Computed values

compound  space group  theory  result
Ga₂Y₄O₉  P2₁/c  r2SCAN  elastic constant (C44) 64.2 GPa; elastic constant (C55) 64.6 GPa; elastic constant (C66) 67.3 GPa; elastic constant (C15) 10.8 GPa; elastic constant (C25) -0.8 GPa; elastic constant (C35) 7.4 GPa
NiCuF₂  R3̄m  r2SCAN+U+rVV10  elastic constant (C11) 99.6 GPa; elastic constant (C12) 37.1 GPa; elastic constant (C13) 12.9 GPa; elastic constant (C33) 30.3 GPa; elastic constant (C44) 2.0 GPa; elastic constant (C14) -0.4 GPa
C₁₁H₁₉ClNNbOSi  P1̄  r2SCAN+rVV10  elastic constant (C11) 15.4 GPa; elastic constant (C12) 6.0 GPa; elastic constant (C13) 6.2 GPa; elastic constant (C22) 20.5 GPa; elastic constant (C23) 8.3 GPa; elastic constant (C33) 21.4 GPa
C24H23BrO3  P1  r2SCAN+rVV10  elastic constant (C44) 4.9 GPa; elastic constant (C55) 4.4 GPa; elastic constant (C66) 6.1 GPa; elastic constant (C14) 0.5 GPa; elastic constant (C15) -1.0 GPa; elastic constant (C16) 0.6 GPa
Al₃AuLa₃  C2/m  r2SCAN  elastic constant (C44) 36.2 GPa; elastic constant (C55) 9.2 GPa; elastic constant (C66) 20.6 GPa; elastic constant (C15) -4.6 GPa; elastic constant (C25) -0.3 GPa; elastic constant (C35) -8.9 GPa
Ir₃Zr₂Ca  P4/mmm  r2SCAN  elastic constant (C11) 157 GPa; elastic constant (C12) 126 GPa; elastic constant (C13) 108 GPa; elastic constant (C33) 190 GPa; elastic constant (C44) 54.6 GPa; elastic constant (C66) 66.2 GPa
K₂SnCl₄·H₂O  Pnma  r2SCAN  elastic constant (C11) 34.1 GPa; elastic constant (C12) 10.9 GPa; elastic constant (C13) 4.1 GPa; elastic constant (C22) 31.3 GPa; elastic constant (C23) 11.3 GPa; elastic constant (C33) 15.8 GPa
Ru₆Nb₂B  Fm3̄m  r2SCAN  elastic constant (C11) 435 GPa; elastic constant (C12) 217 GPa; elastic constant (C44) 170 GPa
AlY₄Ge₄  C2/m  r2SCAN  elastic constant (C11) 176 GPa; elastic constant (C12) 46.6 GPa; elastic constant (C13) 32.5 GPa; elastic constant (C22) 152 GPa; elastic constant (C23) 61.7 GPa; elastic constant (C33) 146 GPa
SnVP₂O₈  P2₁/m  r2SCAN+U  elastic constant (C46) 5.7 GPa
IrV₆Sb  Pm3̄  r2SCAN  elastic constant (C11) 381 GPa; elastic constant (C12) 129 GPa; elastic constant (C44) 79.8 GPa
Ga₇Ni₁₆Sc₆  Fm3̄m  r2SCAN  elastic constant (C11) 232 GPa; elastic constant (C12) 103 GPa; elastic constant (C44) 69.1 GPa